Relaxed structures from a DFT study of interstitial H at the 90° Shockley partial in C (Fd-3m)

They can include metastable forms and reference structures, such as a clean host or a free molecule. Learned potentials proposed many of the starting structures, and made any amorphous part.

The defect in the dipole's cell (C576H, net moment 1 μB), relaxed in r2SCAN:
577
Lattice="12.3639 -12.4029 0.0097 13.8274 12.4029 -0.0127 0 0 10.0687" pbc="T T T"
C 12.938 -10.569 0.012
C 14.346 -10.037 0.015
C 14.285 -8.492 0.011
C 11.381 -7.984 0.007
C 15.706 -7.961 0.008
C 6.923 -6.472 0.013
C 11.35 -6.434 0.007
C 15.691 -6.435 0.007
C 12.805 -5.922 0.008
C 12.821 -4.378 0.007
C 17.145 -4.411 0.007
C 5.402 -3.853 0.004
C 14.284 -3.874 0.006
C 18.591 -3.926 0.018
C 9.899 -3.842 0.005
C 18.622 -2.399 0.027
C 22.822 -2.41 0.001
C 9.959 -2.288 0.007
C 14.349 -2.332 0.004
C 2.362 -1.816 0.015
C 11.475 -1.79 0.006
C 2.2 -0.248 0.032
C 11.625 -0.244 0.017
C 0.713 0.264 0.014
C 4.983 0.315 0.046
C 13.109 0.259 0.003
C 13.246 1.806 0.005
C 4.837 1.892 0.006
C 8.997 1.93 0.018
C 19.177 2.201 0.031
C 14.731 2.311 0
C 10.429 2.378 0.007
C 19.258 3.796 0.027
C 10.484 3.904 0.005
C 14.81 3.858 0.002
C 20.771 4.337 0.009
C 11.93 4.398 0.003
C 16.295 4.361 0.003
C 7.639 5.95 -0.002
C 11.953 5.93 0.003
C 16.316 5.919 0.002
C 9.079 6.441 0.011
C 13.399 6.442 0.001
C 17.788 6.438 0.004
C 9.074 7.952 0.025
C 13.382 7.984 -0.001
C 17.768 8.005 -0.002
C 10.499 8.47 -0.001
C 14.821 8.505 -0.002
C 14.758 10.052 -0.003
C 11.855 10.547 -0.01
C 20.066 -1.929 0.116
C 8.775 0.447 0.174
C 20.375 -0.445 0.41
C 7.274 0.457 0.842
C 21.887 -0.42 1.094
C 6.947 1.944 1.139
C 7.663 -3.817 1.234
C 7.674 -2.235 1.203
C 9.262 -1.741 1.249
C 18.039 -0.368 1.234
C 15.281 0.237 1.241
C 24.751 0.247 1.246
C 21.845 2.332 1.247
C 8.327 2.476 1.249
C 5.484 4.459 1.231
C 10.783 -10.584 1.267
C 12.197 -10.05 1.271
C 12.121 -8.502 1.269
C 16.429 -8.47 1.261
C 9.187 -7.992 1.268
C 13.553 -7.98 1.269
C 9.15 -6.436 1.264
C 13.53 -6.439 1.267
C 17.843 -6.438 1.255
C 19.285 -5.954 1.265
C 6.181 -5.947 1.269
C 10.615 -5.915 1.267
C 14.972 -5.926 1.266
C 19.29 -4.454 1.277
C 6.171 -4.353 1.259
C 10.624 -4.361 1.267
C 14.989 -4.395 1.265
C 20.719 -3.962 1.313
C 12.105 -3.858 1.267
C 16.436 -3.9 1.264
C 16.488 -2.37 1.261
C 3.131 -2.324 1.275
C 12.17 -2.313 1.268
C 17.926 -1.901 1.269
C 22.11 -1.928 1.261
C 4.591 -1.764 1.283
C 13.657 -1.809 1.263
C 13.789 -0.265 1.256
C 4.439 -0.201 1.343
C 9.515 -0.19 1.312
C 2.896 0.291 1.304
C 10.97 0.282 1.283
C 19.559 1.578 1.343
C 11.098 1.833 1.269
C 15.429 1.782 1.255
H 20.787 1.791 1.283
C 2.72 1.854 1.268
C 12.56 2.33 1.265
C 16.944 2.271 1.257
C 4.106 2.403 1.259
C 17.019 3.83 1.261
C 21.562 3.842 1.256
C 12.632 3.873 1.263
C 8.347 3.962 1.258
C 18.522 4.331 1.274
C 9.784 4.428 1.263
C 14.098 4.38 1.261
C 9.799 5.94 1.268
C 14.123 5.925 1.26
C 18.532 5.917 1.264
C 11.235 6.444 1.262
C 15.584 6.44 1.259
C 11.223 7.972 1.261
C 15.565 7.993 1.258
C 12.648 8.495 1.257
C 17.021 8.524 1.258
C 12.591 10.036 1.251
C 14.004 10.567 1.254
C 13.861 12.137 1.253
C 20.713 -2.463 1.351
C 19.449 0.107 1.463
C 7.371 -0.16 2.316
C 22.508 0.215 2.441
C 6.208 2.47 2.435
C 12.94 -10.568 2.532
C 14.347 -10.035 2.535
C 9.934 -8.517 2.531
C 14.285 -8.494 2.529
C 11.378 -7.988 2.53
C 15.706 -7.968 2.525
C 6.922 -6.474 2.524
C 11.349 -6.437 2.527
C 15.689 -6.443 2.524
C 8.398 -5.925 2.52
C 12.804 -5.924 2.526
C 17.124 -5.939 2.518
C 12.821 -4.38 2.525
C 17.134 -4.43 2.524
C 8.397 -4.341 2.511
C 18.572 -3.964 2.528
C 14.283 -3.875 2.524
C 5.434 -3.824 2.523
C 9.893 -3.836 2.526
C 18.584 -2.483 2.538
C 22.823 -2.396 2.525
C 9.943 -2.278 2.531
C 14.346 -2.334 2.522
C 5.391 -2.223 2.515
C 2.354 -1.819 2.528
C 11.469 -1.786 2.532
C 15.806 -1.841 2.519
C 7.021 -1.701 2.451
C 15.924 -0.292 2.508
C 24.045 -0.29 2.48
C 2.194 -0.248 2.538
C 11.618 -0.243 2.547
C 17.37 0.171 2.483
C 0.718 0.264 2.522
C 13.112 0.26 2.531
C 13.248 1.806 2.524
C 22.429 1.785 2.508
C 4.812 1.941 2.526
C 8.965 1.879 2.517
C 14.734 2.31 2.521
C 23.858 2.327 2.531
C 10.414 2.355 2.525
C 19.253 3.794 2.541
C 10.476 3.894 2.522
C 14.811 3.858 2.519
C 6.205 3.967 2.472
C 20.77 4.33 2.518
C 11.927 4.391 2.521
C 16.297 4.362 2.52
C 7.633 4.456 2.509
C 11.951 5.926 2.52
C 16.319 5.923 2.518
C 7.639 5.956 2.52
C 9.081 6.441 2.53
C 13.397 6.44 2.518
C 17.796 6.444 2.519
C 9.077 7.948 2.544
C 13.381 7.982 2.516
C 17.779 8.022 2.515
C 10.498 8.475 2.523
C 14.819 8.503 2.515
C 14.754 10.05 2.513
C 11.851 10.551 2.506
C 19.965 -1.946 2.647
C 8.822 0.317 2.553
C 17.599 1.732 2.559
C 19.16 2.208 2.595
C 5.032 0.444 2.698
C 19.621 -0.467 2.943
C 6.522 0.452 3.376
C 18.127 -0.457 3.618
C 21.944 -0.307 3.732
C 6.851 1.933 3.671
C 10.773 -10.585 3.791
C 12.193 -10.052 3.795
C 12.119 -8.504 3.789
C 16.428 -8.464 3.788
C 9.169 -8.008 3.786
C 13.552 -7.982 3.788
C 9.141 -6.444 3.781
C 13.529 -6.441 3.786
C 17.845 -6.438 3.775
C 6.18 -5.948 3.784
C 10.611 -5.921 3.784
C 14.971 -5.928 3.784
C 19.286 -5.948 3.788
C 6.171 -4.356 3.778
C 10.622 -4.365 3.783
C 14.988 -4.398 3.783
C 19.291 -4.445 3.797
C 20.724 -3.954 3.819
C 12.105 -3.86 3.784
C 16.433 -3.906 3.782
C 7.658 -3.818 3.769
C 16.482 -2.383 3.781
C 3.121 -2.333 3.781
C 12.172 -2.315 3.785
C 7.666 -2.232 3.751
C 17.914 -1.938 3.771
C 22.088 -1.885 3.775
C 4.559 -1.765 3.779
C 13.659 -1.809 3.782
C 9.223 -1.741 3.809
C 13.793 -0.264 3.785
C 4.29 -0.194 3.84
C 15.273 0.238 3.774
C 24.742 0.248 3.754
C 2.845 0.285 3.806
C 10.921 0.289 3.818
C 20.12 1.716 3.841
C 11.089 1.833 3.789
C 15.421 1.786 3.787
C 2.715 1.858 3.787
C 12.558 2.328 3.782
C 16.925 2.281 3.79
C 21.594 2.297 3.774
C 4.106 2.418 3.787
C 8.291 2.395 3.759
C 17.016 3.837 3.782
C 21.531 3.845 3.777
C 8.33 3.925 3.767
C 12.632 3.873 3.78
C 18.522 4.339 3.789
C 9.775 4.411 3.779
C 14.098 4.379 3.778
C 5.487 4.455 3.752
C 9.793 5.931 3.784
C 14.123 5.924 3.777
C 18.531 5.919 3.78
C 11.234 6.437 3.778
C 15.584 6.438 3.776
C 11.222 7.964 3.776
C 15.564 7.99 3.773
C 12.648 8.494 3.773
C 17.017 8.519 3.773
C 12.591 10.038 3.768
C 14.006 10.568 3.77
C 13.864 12.137 3.761
C 20.712 -2.447 3.851
C 9.368 -0.194 3.858
C 20.487 0.18 3.975
C 6.43 -0.179 4.83
C 9.917 -8.523 5.046
C 14.285 -8.492 5.047
C 11.369 -7.991 5.046
C 15.706 -7.96 5.044
C 6.921 -6.468 5.045
C 11.344 -6.439 5.044
C 15.692 -6.435 5.042
C 8.396 -5.929 5.037
C 12.802 -5.924 5.044
C 17.131 -5.928 5.036
C 8.401 -4.351 5.027
C 12.819 -4.38 5.043
C 17.147 -4.41 5.042
C 5.402 -3.853 5.037
C 14.285 -3.873 5.041
C 9.897 -3.844 5.04
C 22.823 -2.414 5.032
C 5.344 -2.296 5.028
C 9.958 -2.289 5.042
C 14.351 -2.33 5.04
C 2.361 -1.816 5.05
C 11.474 -1.79 5.042
C 15.821 -1.836 5.034
C 6.797 -1.727 4.962
C 15.985 -0.293 5.005
C 24.087 -0.284 5.012
C 17.539 0.189 4.965
C 22.637 0.196 4.976
C 13.108 0.259 5.039
C 17.683 1.735 5.013
C 13.245 1.806 5.042
C 22.372 1.764 5.034
C 4.838 1.892 5.041
C 14.73 2.312 5.04
C 23.817 2.331 5.037
C 10.428 2.378 5.041
C 6.21 2.45 4.967
C 19.266 3.809 5.047
C 10.484 3.904 5.039
C 14.81 3.858 5.039
C 6.2 3.957 5.001
C 20.758 4.346 5.037
C 7.632 4.446 5.024
C 11.93 4.398 5.038
C 16.297 4.363 5.039
C 7.639 5.949 5.032
C 11.953 5.93 5.037
C 16.317 5.919 5.037
C 9.079 6.44 5.045
C 13.399 6.442 5.035
C 17.789 6.437 5.037
C 13.382 7.984 5.033
C 17.768 8.005 5.032
C 10.5 8.468 5.031
C 14.821 8.505 5.033
C 14.757 10.052 5.032
C 11.854 10.547 5.023
C 12.936 -10.568 5.052
C 14.345 -10.037 5.053
C 18.593 -3.925 5.053
C 18.627 -2.397 5.062
C 20.071 -1.931 5.148
C 2.199 -0.248 5.067
C 11.625 -0.244 5.052
C 0.712 0.264 5.05
C 4.983 0.315 5.08
C 8.997 1.93 5.052
C 19.255 2.227 5.065
C 9.074 7.95 5.058
C 8.774 0.447 5.208
C 20.398 -0.451 5.439
C 7.274 0.457 5.877
C 21.894 -0.441 6.12
C 7.674 -2.235 6.238
C 6.948 1.944 6.173
C 10.754 -10.585 6.302
C 12.183 -10.051 6.306
C 12.115 -8.504 6.304
C 16.43 -8.469 6.295
C 9.152 -8.027 6.303
C 13.55 -7.981 6.303
C 9.131 -6.451 6.299
C 13.529 -6.439 6.301
C 17.844 -6.438 6.289
C 19.286 -5.954 6.3
C 6.18 -5.944 6.304
C 10.605 -5.926 6.302
C 14.974 -5.924 6.3
C 19.291 -4.454 6.311
C 6.17 -4.352 6.294
C 10.619 -4.366 6.301
C 14.992 -4.391 6.299
C 20.72 -3.964 6.348
C 12.103 -3.861 6.302
C 16.444 -3.893 6.299
C 7.662 -3.817 6.268
C 16.501 -2.357 6.296
C 3.131 -2.324 6.309
C 12.169 -2.314 6.302
C 17.952 -1.881 6.304
C 22.114 -1.937 6.294
C 4.591 -1.764 6.317
C 13.658 -1.809 6.298
C 9.262 -1.741 6.284
C 13.792 -0.264 6.291
C 18.092 -0.321 6.267
C 9.514 -0.19 6.346
C 15.288 0.239 6.275
C 24.74 0.247 6.281
C 2.896 0.291 6.338
C 10.97 0.283 6.318
C 11.097 1.833 6.304
C 15.439 1.782 6.289
C 2.722 1.855 6.302
C 21.539 2.221 6.302
C 12.558 2.33 6.3
C 16.971 2.273 6.291
C 4.107 2.403 6.293
C 8.327 2.476 6.283
C 17.028 3.832 6.295
C 21.495 3.816 6.294
C 12.632 3.873 6.297
C 8.347 3.962 6.293
C 18.528 4.333 6.308
C 9.784 4.429 6.297
C 14.098 4.38 6.296
C 5.485 4.46 6.265
C 9.799 5.94 6.302
C 14.123 5.926 6.294
C 18.533 5.918 6.298
C 11.235 6.444 6.296
C 15.585 6.44 6.294
C 11.222 7.971 6.295
C 15.565 7.993 6.292
C 12.647 8.495 6.291
C 17.021 8.524 6.292
C 12.589 10.036 6.285
C 14.002 10.568 6.288
C 13.856 12.138 6.288
C 20.716 -2.467 6.384
C 4.439 -0.201 6.377
C 19.899 1.696 6.369
C 19.547 0.158 6.502
C 7.371 -0.159 7.351
C 8.396 -4.342 7.545
C 5.391 -2.223 7.549
C 7.02 -1.7 7.485
C 15.938 -0.287 7.537
C 24.038 -0.29 7.516
C 17.396 0.185 7.508
C 22.489 0.203 7.478
C 22.341 1.763 7.537
C 23.809 2.323 7.542
C 6.209 2.47 7.47
C 6.205 3.967 7.507
C 7.633 4.456 7.543
C 17.779 8.021 7.55
C 14.819 8.503 7.549
C 14.753 10.05 7.547
C 11.849 10.55 7.542
C 12.94 -10.567 7.561
C 14.347 -10.035 7.565
C 9.914 -8.527 7.559
C 14.285 -8.493 7.561
C 11.368 -7.994 7.56
C 15.706 -7.967 7.558
C 6.92 -6.469 7.562
C 11.343 -6.441 7.559
C 15.69 -6.441 7.557
C 8.394 -5.926 7.555
C 12.802 -5.925 7.559
C 17.126 -5.938 7.552
C 12.82 -4.381 7.558
C 17.137 -4.427 7.557
C 18.576 -3.961 7.562
C 14.284 -3.874 7.557
C 5.434 -3.824 7.558
C 9.891 -3.837 7.56
C 18.592 -2.476 7.572
C 22.823 -2.398 7.561
C 9.942 -2.278 7.564
C 14.35 -2.332 7.554
C 2.353 -1.819 7.562
C 11.468 -1.786 7.566
C 15.813 -1.835 7.551
C 2.193 -0.248 7.571
C 11.618 -0.243 7.58
C 0.716 0.264 7.554
C 8.822 0.318 7.587
C 13.112 0.261 7.564
C 17.646 1.734 7.571
C 13.249 1.806 7.556
C 4.813 1.941 7.56
C 8.965 1.879 7.551
C 19.249 2.231 7.621
C 14.736 2.311 7.55
C 10.413 2.355 7.559
C 19.263 3.808 7.589
C 10.476 3.894 7.556
C 14.813 3.858 7.552
C 20.759 4.343 7.56
C 11.927 4.392 7.555
C 16.301 4.362 7.553
C 11.951 5.927 7.554
C 16.32 5.923 7.552
C 7.639 5.956 7.555
C 9.081 6.441 7.565
C 13.397 6.44 7.552
C 17.796 6.444 7.555
C 9.077 7.947 7.58
C 13.38 7.982 7.55
C 10.498 8.474 7.559
C 19.973 -1.941 7.682
C 5.033 0.444 7.732
C 19.645 -0.456 7.978
C 6.522 0.452 8.41
C 18.133 -0.452 8.648
C 6.851 1.933 8.705
C 10.775 -10.585 8.804
C 12.194 -10.052 8.812
C 12.119 -8.504 8.817
C 16.428 -8.464 8.822
C 9.17 -8.007 8.819
C 13.552 -7.981 8.818
C 9.142 -6.443 8.814
C 13.529 -6.44 8.818
C 17.846 -6.438 8.809
C 6.18 -5.947 8.821
C 10.611 -5.921 8.816
C 14.972 -5.928 8.816
C 19.286 -5.947 8.822
C 6.17 -4.356 8.814
C 10.622 -4.365 8.816
C 14.989 -4.397 8.816
C 19.291 -4.444 8.831
C 12.105 -3.86 8.817
C 16.434 -3.905 8.814
C 7.658 -3.818 8.804
C 16.484 -2.381 8.813
C 3.121 -2.333 8.815
C 12.173 -2.315 8.818
C 7.666 -2.232 8.786
C 17.918 -1.934 8.801
C 22.089 -1.885 8.816
C 4.559 -1.765 8.813
C 13.66 -1.809 8.814
C 9.223 -1.741 8.843
C 13.794 -0.263 8.815
C 21.944 -0.307 8.78
C 15.275 0.239 8.801
C 24.741 0.248 8.786
C 2.845 0.285 8.84
C 11.089 1.833 8.822
C 15.424 1.786 8.808
C 2.715 1.858 8.819
C 12.559 2.328 8.815
C 16.931 2.28 8.804
C 21.599 2.298 8.836
C 4.106 2.418 8.82
C 8.291 2.395 8.793
C 17.017 3.836 8.814
C 21.532 3.846 8.816
C 8.33 3.925 8.802
C 12.632 3.872 8.813
C 18.523 4.339 8.83
C 9.775 4.411 8.813
C 14.099 4.379 8.811
C 5.487 4.456 8.786
C 9.793 5.931 8.819
C 14.123 5.924 8.811
C 18.531 5.919 8.818
C 11.234 6.438 8.813
C 15.584 6.438 8.81
C 11.222 7.965 8.812
C 15.564 7.99 8.808
C 12.648 8.494 8.808
C 17.017 8.519 8.807
C 12.591 10.038 8.803
C 14.006 10.568 8.804
C 13.863 12.137 8.794
C 20.724 -3.953 8.854
C 20.713 -2.446 8.888
C 4.29 -0.194 8.874
C 9.368 -0.194 8.892
C 10.921 0.289 8.852
C 20.125 1.717 8.911
C 20.489 0.182 9.028
C 6.43 -0.179 9.864
C 6.797 -1.727 9.997
C 15.975 -0.297 10.034
C 24.092 -0.285 10.049
C 17.515 0.177 9.995
C 22.648 0.205 10.018
C 17.643 1.73 10.028
C 6.21 2.45 10.002
C 6.2 3.957 10.035
C 10.045 -10.065 10.057
C 9.94 -8.511 10.073
C 8.401 -5.927 10.072
C 17.131 -5.929 10.07
C 8.402 -4.351 10.061
C 5.344 -2.295 10.062
C 15.816 -1.84 10.065
C 22.464 1.789 10.056
C 7.632 4.446 10.058
